Computed values

According to r²SCAN, At1 Br5 Li6 (C2/m) has a heat of formation of -1.62 eV/atom.
At the r²SCAN level, Ga1 Pt2 Si1 Y1 (P4/nmm) shows a heat of formation of -1.14 eV/atom.
According to r²SCAN, Ba1 Ca1 Cu1 F6 (Imma) has a heat of formation of -3.38 eV/atom.
At the r2SCAN+U level, orthorhombic TmVO₃ shows a heat of formation of -3.34 eV/atom.
According to r²SCAN, Mg3PN (R-3c) has a heat of formation of -0.89 eV/atom.
According to r²SCAN, Pt1 Rh2 Zn1 (I4̄m2) has a heat of formation of -0.27 eV/atom.
At the r²SCAN level, EuTiF6 (Fm-3m) shows a heat of formation of -3.89 eV/atom.
According to r²SCAN, Bi1 Mg5 Sn4 (P4/mmm) has a heat of formation of -0.07 eV/atom.
According to r2SCAN+rVV10, C₁₅H₁₀ClNO₄S (P1̄) has a heat of formation of -0.21 eV/atom.
At the r2SCAN+U level, Ni4B2S6O25 (P-3) shows a heat of formation of -1.65 eV/atom.
At the r2SCAN+rVV10 level, C₃₀H₄₀S₂ (P1̄) shows a heat of formation of -0.11 eV/atom.
According to r²SCAN, Ce1 F6 Li2 (P3̄1m) has a heat of formation of -3.63 eV/atom.
At the r²SCAN level, As1 Ce1 La1 O2 (I4mm) shows a heat of formation of -2.97 eV/atom.
At the r2SCAN+U level, F11 La1 Mo2 (Ibam) shows a heat of formation of -3.21 eV/atom.
At the r2SCAN+rVV10 level, Ba2PdCl6 (P21/c) shows a heat of formation of -2.24 eV/atom.
At the r2SCAN+U level, Fe1 O12 P3 Sr2 (C2/c) shows a heat of formation of -2.51 eV/atom.
At the r2SCAN+rVV10 level, oxygen difluoride (Pnma) shows a heat of formation of -0.03 eV/atom.
According to r²SCAN, Hf1 Rh2 Sr1 (P4/mmm) has a heat of formation of -0.64 eV/atom.
At the r²SCAN level, Cd2Nb2O7 (Fd-3m) shows a heat of formation of -2.35 eV/atom.
According to r²SCAN, Al4 La1 Lu1 Ni2 (Amm2) has a heat of formation of -0.60 eV/atom.
At the r2SCAN+U+rVV10 level, manganese(IV) sulfate (C2/m) shows a heat of formation of -1.47 eV/atom.
According to r2SCAN+rVV10, Bi2 Cs3 Se6 Tm1 (C2/m) has a heat of formation of -1.29 eV/atom.
According to r2SCAN+rVV10, Cl8 Pa1 Pb1 Tl2 (Pmmm) has a heat of formation of -1.69 eV/atom.
At the r²SCAN level, Ni6 Sc2 Si1 (P3̄m1) shows a heat of formation of -0.51 eV/atom.
According to r2SCAN+rVV10, Br6 Rb1 Tl3 (P2₁/c) has a heat of formation of -1.01 eV/atom.
At the r²SCAN level, O8 P2 Pu1 Rb2 (P3̄) shows a heat of formation of -2.73 eV/atom.
According to r²SCAN, Mo1 Nb4 S8 (P6₃/mmc) has a heat of formation of -1.25 eV/atom.
At the r²SCAN level, TlAlP2S7 (C2) shows a heat of formation of -0.57 eV/atom.
At the r²SCAN level, Be2 Cs1 F8 Hg1 (C2/m) shows a heat of formation of -2.65 eV/atom.
At the r²SCAN level, Au6 Pd5 Sc1 (Immm) shows a heat of formation of -0.35 eV/atom.
According to r²SCAN, Ga1 Pd5 Sb1 (P4/mmm) has a heat of formation of -0.49 eV/atom.
At the r²SCAN level, Mn2 Si1 (I4/mmm) shows a heat of formation of -0.20 eV/atom.